Simulation summary

Formula	Symmetry	Theory	Result
La3Pd2Zn2Ge4	Immm	r2SCAN	EFG V_zz (Pd) 16.5 ×10²¹ V/m²; (V_xx − V_yy)/V_zz at the Pd site 0.09; modulus of the palladium nuclear quadrupole coupling e²Qq/h 263 MHz; highest ν_NQR(Pd) 78.9 MHz; EFG V_zz (Zn) -2.84 ×10²¹ V/m²; (V_xx − V_yy)/V_zz at the Zn site 0.46
Cs2Cu2AuI6	C2/m	r²SCAN+rVV10	EFG V_zz (Cs) 3.89 ×10²¹ V/m²; (V_xx − V_yy)/V_zz at the Cs site 0.14; modulus of the cesium nuclear quadrupole coupling e²Qq/h 0.323 MHz; highest ν_NQR(Cs) 0.069 MHz; EFG V_zz (Cu) 7.05 ×10²¹ V/m²; (V_xx − V_yy)/V_zz at the Cu site 0.29
LaPd2Si	Cmcm	r2SCAN	EFG V_zz (La) 17.3 ×10²¹ V/m²; (V_xx − V_yy)/V_zz at the La site 0.06; modulus of the lanthanum nuclear quadrupole coupling e²Qq/h 86.0 MHz; highest ν_NQR(La) 18.4 MHz; EFG V_zz (Pd) -4.85 ×10²¹ V/m²; (V_xx − V_yy)/V_zz at the Pd site 0.66
SrAu5In	I-4m2	r2SCAN	EFG V_zz (Sr) -1.16 ×10²¹ V/m²; (V_xx − V_yy)/V_zz at the Sr site 0.00; modulus of the strontium nuclear quadrupole coupling e²Qq/h 8.53 MHz; highest ν_NQR(Sr) 1.42 MHz; EFG V_zz (In) -6.79 ×10²¹ V/m²; (V_xx − V_yy)/V_zz at the In site 0.00
Y2Mg15Zn2	R-3m	r2SCAN	EFG V_zz (Y) 1.24 ×10²¹ V/m²; (V_xx − V_yy)/V_zz at the Y site 0.00; EFG V_zz (Zn) -2.01 ×10²¹ V/m²; (V_xx − V_yy)/V_zz at the Zn site 0.00; modulus of the zinc nuclear quadrupole coupling e²Qq/h 5.92 MHz; highest ν_NQR(Zn) 1.77 MHz
Ca3ScGa4	P4/mmm	r2SCAN	EFG V_zz (Sc) 2.41 ×10²¹ V/m²; (V_xx − V_yy)/V_zz at the Sc site 0.00; modulus of the scandium nuclear quadrupole coupling e²Qq/h 12.8 MHz; highest ν_NQR(Sc) 2.74 MHz
Ti2NbIr	Ama2	r2SCAN	EFG V_zz (Nb) 17.5 ×10²¹ V/m²; (V_xx − V_yy)/V_zz at the Nb site 0.01; modulus of the niobium nuclear quadrupole coupling e²Qq/h 136 MHz; highest ν_NQR(Nb) 22.6 MHz
CaBeO2	P3121	r2SCAN	EFG V_zz (Ca) 0.73 ×10²¹ V/m²; (V_xx − V_yy)/V_zz at the Ca site 0.87; modulus of the calcium nuclear quadrupole coupling e²Qq/h 0.723 MHz; highest ν_NQR(Ca) 0.142 MHz; EFG V_zz (Be) -0.33 ×10²¹ V/m²; (V_xx − V_yy)/V_zz at the Be site 0.19